compound & case & functional & remark & result \\
\hline
unpassivated 4H-SiC(11-20) & etch step Br2(g) → Br (on 1 C and 1 Si) + Br (on 1 Si) (Br2 breaking its Br-Br bond), 1.07 nm² cell & RPBE//r2SCAN+rVV10 & not checked against measurements & E_ads before reaction (negative = bound) -0.70 eV; reaction energy relative to the separated reactants -1.17 eV; energy change for the same dissociation on going from isolated reactants to the most stable product identified (whose bonding need not match the equation) -2.16 eV \\
amorphous In-Zn oxide (In:Zn = 1:2) & O atom (bonded to 2 In and 1 Zn; 3.66 Å from the defect) at an O vacancy with two H 4.1 and 4.2 Å away (charge 0; as two H on metals; the missing O was bonded to 4 In; the metals nearest to the vacant site are In at 2.3 Å, In at 2.6 Å, In at 2.6 Å, In at 2.8 Å and Zn at 3.0 Å) & r²SCAN & such values missed their lab check; a learned potential made the glass & ¹⁷O quadrupole coupling constant (C_Q) 3.58 MHz; η (EFG) 0.11 \\
amorphous In-Ga-Zn-O (In:Ga:Zn = 3:2:1) & O atom (bonded to 3 In and 1 Zn at 2.01 to 2.29 Å), defect-free, quenched sample 6 & r2SCAN with semicore states & such values missed their lab check; a learned potential made the glass & ¹⁷O quadrupole coupling constant (C_Q) 1.40 MHz \\
Si(110), with one H on each top Si atom & etch step (*Si)(*SiH)2SiH + I(g) → (*Si)(*SiH)2Si• + HI(g) (I• taking H), 1.25 nm² cell & HSE06-D3(BJ)//r2SCAN+rVV10 & this method missed its lab check on barriers; a barrierless path may exist; no saddle was found; semilocal DFT tends to lower or remove radicals' barriers & activation barrier relative to the adsorbed reactants 0.58 eV \\